First-principles data

Crystal & Symmetry & Case & Functional & Remark & Result \\
\hline
WZnO$_{2}$ & #166 & - & DFT (LDA) & - & density of states within about 0.2 eV of the Fermi level 0.425 states/eV per atom; mean Fermi velocity 5.816 10⁵ m/s \\
Cu$_{2}$GaAlO$_{2}$Se$_{2}$ & #5 & - & LDA+U & - & density of states within about 0.2 eV of the Fermi level 0.024 states/eV per atom \\
ZrMoS$_{2}$Te$_{2}$ & #187 & - & vdW-DF-cx & - & density of states within about 0.2 eV of the Fermi level 0.582 states/eV per atom \\
ZrTaV$_{6}$ & #38 & same cell size and shape as ZrTaNb$_{6}$ & DFT-HSE06 & doubtful: a control may not isolate what it is meant to, or may not be quite as described & density of states within about 0.2 eV of the Fermi level 0.707 states/eV per atom \\
LuMn2Sn2 & I4/mmm & -1.5% biaxial strain in the (100) plane & HISS & not the ground state & density of states within about 0.2 eV of the Fermi level 0.475 states/eV per atom; largest spin moment on one atom 4.497 μB; energy relative to the unstrained cell 3.186 meV/atom; mean in-plane stress, positive in tension -1.498 GPa \\
Cr$_{4}$Ru & #87 & (100) in-plane biaxial strain of -1% & DFT-PBEsol & - & density of states within about 0.2 eV of the Fermi level 1.133 states/eV per atom; energy relative to the unstrained cell 3.433 meV/atom; mean in-plane stress, positive in tension -4.762 GPa \\
TiPt7 & I4/mmm & +1% biaxial strain in the (001) plane & DFT-r2SCAN & - & density of states within about 0.2 eV of the Fermi level 0.875 states/eV per atom; energy relative to the unstrained cell 2.713 meV/atom; mean in-plane stress, positive in tension 2.951 GPa \\
MoCo5 & Cmmm & - & DFT-PBEsol & - & density of states within about 0.2 eV of the Fermi level 1.323 states/eV per atom; spin polarisation near the Fermi level -23.03 %; largest spin moment on one atom 1.065 μB \\
BaIrRh2In4 & R-3m & +4.5% biaxial strain in the (11-20) plane & DFT-HSE06 & - & density of states within about 0.2 eV of the Fermi level 0.435 states/eV per atom; energy relative to the unstrained cell 32.45 meV/atom; mean in-plane stress, positive in tension 4.633 GPa \\
Ag$_{7}$Sn$_{2}$ & #164 & - & LAK & - & density of states within about 0.2 eV of the Fermi level 0.210 states/eV per atom \\
TaPdHg$_{2}$ & #123 & - & DFT-PBEsol & - & density of states within about 0.2 eV of the Fermi level 1.069 states/eV per atom; mean Fermi velocity 3.161 10⁵ m/s \\
Ti3Sn & Cmcm & -4.5% biaxial strain in the (001) plane, other dimensions held & OFR2 & - & density of states within about 0.2 eV of the Fermi level 0.851 states/eV per atom; energy relative to the unstrained cell 77.92 meV/atom; mean in-plane stress, positive in tension -17.12 GPa \\
SrCo$_{2}$Ga$_{5}$ & #71 & - & HSE12s & - & density of states within about 0.2 eV of the Fermi level 0.427 states/eV per atom \\
Mn2FePtPd2 & P4mm & - & LDA (VWN) & not the ground state & density of states within about 0.2 eV of the Fermi level 0.678 states/eV per atom; spin polarisation near the Fermi level -54.60 %; largest spin moment on one atom 3.849 μB \\
ordered AlP$_{0.5}$As$_{0.5}$ & #123 & - & DFT-PBEsol & - & density of states within about 0.2 eV of the Fermi level 0.363 states/eV per atom; mean Fermi velocity 5.675 10⁵ m/s; shear modulus (Hill average) 49.21 GPa; Young's modulus (Hill average) 126.6 GPa; elastic constant C11 164.7 GPa; elastic constant C12 82.90 GPa \\
WIr$_{8}$ & #139 & - & DFT-HSE06 & - & density of states within about 0.2 eV of the Fermi level 0.531 states/eV per atom \\